DFT results

Task: estimate the DFT-r2SCAN result for the (110) face of orthorhombic ZnSnN2 (Pna21).
Answer: surface energy per unit area 1.56 J m-2

Q: What does DFT-r2SCAN give for the (001) surface of Cu2HgSiSe3S (Cm) (remark: may be polar)?
A: The surface energy per unit area is 0.79 J m-2.